C3 N1 Ti4 in I-43m, non-spin-polarized by r2SCAN meta-GGA → cell volume per atom 10.0 Å³/atom
As3 Sr1 Th2 (1 0 5) surface in Immm by r2SCAN+rVV10 → surface energy 1.06 J/m2
Cd1 In5 O8 (1 1 1) surface in F-43m by r2SCAN meta-GGA → adsorption energy of the undissociated H<sub>2</sub> molecule with the r²SCAN meta-GGA -0.12 eV
vacancy-ordered double perovskite Rb<sub>2</sub>ZrCl<sub>6</sub> in Fm-3m, neutral Cl vacancy (VCl), under chlorine-rich conditions by r2SCAN+rVV10 → defect formation energy 4.20 eV
Al1 N1 Y3 in Pm-3m by r2SCAN meta-GGA → formation energy -1.06 eV/atom
As2 Fe1 K1 O7 in P-1 by r2SCAN+rVV10 → largest local moment 3.97 μB, magnetization 0.00 T, energy of the lowest non-ferromagnetic order relative to the ferromagnetic state -15 meV per magnetic atom
Ba1 O6 Sn1 Te1 in P312 by r2SCAN meta-GGA → D<sub>calc</sub> 5.56 g/cm^3, energy relative to competing phases -33 meV per atom, cohesive energy per atom 4.69 eV/atom
As2 O3 (1 0 0) surface in P2<sub>1</sub> by r2SCAN+rVV10 (remark: perhaps lowered by a distortion) → surface energy 0.60 J/m2
IrCu in R-3m by r2SCAN meta-GGA (remark: the magnetic order is undecided) → largest local moment 0.31 μB, magnetization 0.17 T, abs((N_↑ − N_↓)/(N_↑ + N_↓)) at E<sub>F</sub> 9 %, energy of the lowest non-ferromagnetic order relative to the ferromagnetic state 4 meV per magnetic atom
HfZr2N4 in Cmcm by r2SCANh → calculated band gap E<sub>g</sub> 0.79 eV
P1 Sb2 Sr1 in C2/m by r2SCAN+rVV10 → net spin moment 0.00 Bohr magnetons per atom
Al2 Co3 Si1 in P-3m1 by r2SCAN meta-GGA → largest local moment 0.66 μB, magnetization 0.26 T, abs((N_↑ − N_↓)/(N_↑ + N_↓)) at E<sub>F</sub> 55 %, energy of the lowest non-ferromagnetic order relative to the ferromagnetic state 8 meV per magnetic atom
RbNaPbO3 in C2/c by HSE06 hybrid DFT → calculated band gap E<sub>g</sub> 2.66 eV
ilmenite CdTiO<sub>3</sub> (0001) surface by band alignment (HSE06, as a correction to r2SCAN+rVV10) (remark: about 1.0 eV more on a face of like energy) → hybrid-functional (HSE06) hole barrier ΔE<sub>v</sub> from CdTe for the most stable surface 0.88 eV
Ba7 O32 Sc1 W8 in P1 by DFT (PBEsol) → cell volume per atom 15.7 Å³/atom
Au1 Ga1 Hf1 in P-6m2 by r2SCAN meta-GGA → net spin moment 0.00 Bohr magnetons per atom